## pristine Ir(111), surface Ir atom (bonded to 9 Ir, and to Ta of the adsorbate; 0.1 Å above the adsorbate-free surface's top heavy atom; one of 2 alike) beside the adsorbed product of the step Ta(NMe2)5 → Ta(NMe2)4* + NMe2*, at a coverage of 0.98/nm²
RPBE ΔSCF on r²SCAN+rVV10 geometries results
remark: its lab check passed, but had no case like this; the product may have lower forms
Ir 4f7/2 core-level binding energy relative to EF (calibrated against one experimental peak): 60.28 eV
ΔEB(Ir 4f7/2) relative to the substrate line: -0.52 eV

## T-phase (P42/nmc) ZrO2 (101) film with 5 layers of metal ions and vacuum on both sides, indices for (a, b, c) = (3.6, 3.6, 5.2) Å, 3 NH3(ads) per 45 Å² on each side
r²SCAN+rVV10 results
remark: not checked against measurements; sensitive to the arrangement of H; the k-mesh can miss a band edge
Eea relative to the bulk conduction-band edge (mean of both sides): 0.56 eV

## initially bare TiN(100), with N replaced by O at 11.2 per nm², recoil ejection of TiO from the surface, kick along the outward normal to the group TiO as a whole with ligands that it shared with its neighbours, which has 4 Ti-O and 3 O-Ti bonds to the surface and whose Ti lies 0.88 Å below the highest atom, 0.71 nm² cell at 0 K, one trajectory after a recoil of 7.328 eV, the departing fragment being the kicked atoms with any ligands that hung on them, less any that have broken away
r²SCAN molecular dynamics results
height gained by the departing fragment at t = 175.71 fs: 4.24 Å
height gained by the departing fragment at t = 178.51 fs: 4.27 Å

## hydroxylated m-HfO2(-111) surface with terminal OH, bridging OH and H2O coverages of 2.3, 2.3 and 2.3 nm⁻², F atom (in C4F5; bonded to C; F-C 1.31 Å; one of 2 alike) of reacted hexafluorobutadiene (split into F (on Hf) and C4F5 (on O)), at a coverage of 0.76/nm²
HSE06 ΔSCF on r²SCAN+rVV10 geometries results
remark: not checked against measurements; other products may be lower
core-level F 1s binding-energy shift relative to F bonded to C in gaseous C4F6, F-C 1.31 Å: -1.77 eV